compound, space group, system, method, remark, result, measured
SnGe4Si, P3m1, "(11-20) surface, 4.1 Å film, hydrogen-capped", DFT-r2SCAN, doubtful: it includes the strain energy of another functional's geometry, γ (relative to bulk and molecular H₂) 0.278 J/m², -
rock-salt NbC (001), -, 11.2 Å film, DFT-PBE, -, work function φ 3.68 eV, NbC (Fm-3m): work function = 4.02 eV (298 K)
CoAl₇ (110), P2/m, 4.8 Å film, DFT-PBEsol, doubtful, density of electronic states g(E) within roughly 0.2 eV on either side of the Fermi level 0.351 states/eV per atom, -
FeNiGeSi (100), P2₁, 4.5 Å film, DFT-PBE, doubtful: the gap is so narrow that the bands may be crossed or inverted, calculated E_g (direct) 0.175 eV, -
ε-TiH2, I4/mmm, "(101) surface, 5.0 Å film", DFT-PBEsol, -, density of electronic states g(E) within roughly 0.2 eV on either side of the Fermi level 0.682 states/eV per atom, -
ScInN₂, P3m1, "neutral scandium vacancy defect (site 2 of 3), 36-atom cell, from the pure elements", MACE-MPA-0 (machine-learned potential), -, defect formation enthalpy ΔH_f 5.99 eV, -
ZnSiN₂ (11-20), P3m1, 9.2 Å film, DFT-PBE, -, calculated E_g (direct) 1.028 eV, -
ZrTa₄C₅, Immm, -, MACE-MPA-0 (machine-learned potential), -, E_f -0.71 eV/atom, -
AlIn₃O₆, R3, -, RPBE, -, calculated bandgap 1.70 eV, -
SnSb, -, "(100) film, about 15 Å thick, with Ge for the outermost Sn", WC, -, work function φ 4.37 eV, -
Hf₂ZrSnO₈, Cm, -, optB88-vdW, -, atomic volume 14.4 Å3/atom, -
Hf3Zr2N5, C2/m, "neutral Hf vacancy (site 2 of 2), 30-atom cell", DFT-PBE, -, density of electronic states g(E) within roughly 0.4 eV on either side of the Fermi level 0.237 states/eV per atom, -
W2MoSi6, I4/mmm, "(110) surface, 4.5 Å film", PET-OMat-S (machine-learned potential), -, γ_surf 2.05 J/m², -
PbGe, F-43m, -, DFT-PBEsol, -, atomic volume 31.9 Å3/atom, -
Al₂AsSb, R3m, -, r2SCAN+rVV10, -, calculated maximum gap around the Fermi energy 0.868 eV; calculated energy gap between occupied and unoccupied states 0.868 eV, -
β-ZrSi, Cmcm, "neutral silicon self-interstitial, 24-atom cell", DFT-PBEsol, -, density of electronic states g(E) within roughly 0.4 eV on either side of the Fermi level 0.356 states/eV per atom, -